Computed values

V₂CoRh [P4/mmm]
functional: DFT (r2SCAN)
minimum V–Co interatomic distance: 2.52 Å
minimum V–Rh interatomic distance: 2.64 Å

LiGdSn [P6₃mc]
functional: DFT (r2SCAN)
minimum Li–Sn interatomic distance: 2.72 Å
minimum Li–Gd interatomic distance: 3.14 Å

TiCoGa2 [Cmcm]
functional: DFT (r2SCAN)
minimum Co–Ga interatomic distance: 2.38 Å
minimum Ti–Co interatomic distance: 2.43 Å

Sc2FeIr5B2 [P4/mbm]
functional: DFT (r2SCAN)
minimum Ir–B interatomic distance: 2.19 Å
minimum Fe–Ir interatomic distance: 2.61 Å
minimum Sc–B interatomic distance: 2.63 Å

HgMnAl₄Se₈ [P4̄]
functional: r2SCAN+rVV10
minimum Al–Se interatomic distance: 2.40 Å
minimum Mn–Se interatomic distance: 2.55 Å
minimum Hg–Se interatomic distance: 2.65 Å

RhSiTe₃ [R3̄]
functional: r2SCAN+rVV10
Si–Si nearest-neighbor distance: 2.27 Å
minimum Si–Te interatomic distance: 2.54 Å
minimum Rh–Te interatomic distance: 2.68 Å

platinum(II) sulfate [I222]
functional: r2SCAN+rVV10
minimum S–O interatomic distance: 1.49 Å
minimum Pt–O interatomic distance: 2.04 Å

CsAcSnS4 [P21/m]
functional: r2SCAN+rVV10
minimum Sn–S interatomic distance: 2.36 Å
minimum Ac–S interatomic distance: 3.03 Å
minimum Cs–S interatomic distance: 3.47 Å

CuAmF6 [Fm-3m]
functional: DFT (r2SCAN)
minimum Cu–F interatomic distance: 1.97 Å
minimum Am–F interatomic distance: 2.16 Å

VMnPd₃ [C2/c]
functional: DFT (r2SCAN)
minimum V–Pd interatomic distance: 2.68 Å
minimum Mn–Pd interatomic distance: 2.69 Å

NaLiSnAs₂ [C2/m]
functional: r2SCAN+rVV10
minimum Li–As interatomic distance: 2.55 Å
minimum Sn–As interatomic distance: 2.61 Å
minimum Na–As interatomic distance: 2.90 Å

PmInSnBr6 [P-31c]
functional: r2SCAN+rVV10
minimum Pm–Br interatomic distance: 2.88 Å
minimum Sn–Br interatomic distance: 2.96 Å
minimum In–Br interatomic distance: 3.24 Å

cadmium selenide [I4/m]
functional: r2SCAN+rVV10
minimum Cd–Se interatomic distance: 2.59 Å

Y₂Fe₁₂As₇ [P6̄]
functional: DFT (r2SCAN)
minimum Fe–As interatomic distance: 2.39 Å
minimum Y–As interatomic distance: 2.87 Å

LaFe2GeN [Cmcm]
functional: DFT (r2SCAN)
minimum Fe–N interatomic distance: 1.89 Å
minimum Fe–Ge interatomic distance: 2.50 Å
minimum La–N interatomic distance: 2.68 Å

V₄AuGaN₂ [P6̄m2]
functional: DFT (r2SCAN)
minimum V–N interatomic distance: 1.99 Å
minimum V–Ga interatomic distance: 2.70 Å
minimum V–Au interatomic distance: 2.81 Å

Sc3RhGa2AlSn2 [Amm2]
functional: DFT (r2SCAN)
minimum Rh–Al interatomic distance: 2.57 Å
minimum Rh–Ga interatomic distance: 2.62 Å
minimum Sc–Rh interatomic distance: 2.72 Å
minimum Ga–Sn interatomic distance: 2.76 Å

Sr2CuAu4Si3 [P-4m2]
functional: DFT (r2SCAN)
minimum Au–Si interatomic distance: 2.47 Å
minimum Cu–Au interatomic distance: 2.55 Å
minimum Sr–Cu interatomic distance: 3.34 Å

Y₂Ir₃Ge [P6₃/mmc]
functional: DFT (r2SCAN)
minimum Ir–Ge interatomic distance: 2.59 Å
minimum Y–Ir interatomic distance: 2.97 Å

CaCuMg14O16 [Pmmm]
functional: r2SCAN+U
minimum Mg–O interatomic distance: 2.00 Å
minimum Cu–O interatomic distance: 2.04 Å
minimum Ca–O interatomic distance: 2.14 Å

sodium triniobate [Pmmn]
functional: DFT (r2SCAN)
minimum Nb–O interatomic distance: 1.75 Å
minimum Na–O interatomic distance: 2.31 Å

Zr4CuAu [P4/mmm]
functional: DFT (r2SCAN)
minimum Zr–Cu interatomic distance: 2.86 Å
minimum Zr–Au interatomic distance: 2.98 Å

La₃SiO₂N₃ [Fmm2]
functional: DFT (r2SCAN)
minimum Si–O interatomic distance: 1.72 Å
minimum Si–N interatomic distance: 1.73 Å
minimum La–N interatomic distance: 2.42 Å
minimum La–O interatomic distance: 2.47 Å

AmSe₂Cl₂ [C2/m]
functional: r2SCAN+rVV10
Se–Se nearest-neighbor distance: 2.25 Å
minimum Am–Cl interatomic distance: 2.70 Å

Sr₃Cu₂RuO₉ [P3̄m1]
functional: r2SCAN+U
minimum Ru–O interatomic distance: 1.90 Å
minimum Cu–O interatomic distance: 1.91 Å
minimum Sr–O interatomic distance: 2.68 Å

Co₆Be₅Ge [Cmmm]
functional: DFT (r2SCAN)
minimum Co–Be interatomic distance: 2.22 Å
minimum Co–Ge interatomic distance: 2.31 Å

Zr8Zn [I4/mmm]
functional: DFT (r2SCAN)
minimum Zr–Zn interatomic distance: 3.10 Å
Zr–Zr nearest-neighbor distance: 3.12 Å

Ni₂Sb₃Te [Pm]
functional: DFT (r2SCAN)
minimum Ni–Sb interatomic distance: 2.54 Å
minimum Ni–Te interatomic distance: 2.55 Å

Mg₃Ni₂Ge₂ [Pbcm]
functional: DFT (r2SCAN)
minimum Ni–Ge interatomic distance: 2.31 Å
minimum Mg–Ni interatomic distance: 2.64 Å
minimum Mg–Ge interatomic distance: 2.72 Å

Ba₅Pd₂Au [I4/mcm]
functional: DFT (r2SCAN)
Pd–Pd nearest-neighbor distance: 2.84 Å
minimum Ba–Pd interatomic distance: 3.34 Å
minimum Ba–Au interatomic distance: 3.62 Å

HfNbMnFe [F4̄3m]
functional: DFT (r2SCAN)
minimum Hf–Mn interatomic distance: 2.68 Å
minimum Nb–Fe interatomic distance: 2.68 Å
minimum Nb–Mn interatomic distance: 2.68 Å

MoPt4Cu [C2/m]
functional: DFT (r2SCAN)
minimum Pt–Cu interatomic distance: 2.69 Å
minimum Mo–Pt interatomic distance: 2.74 Å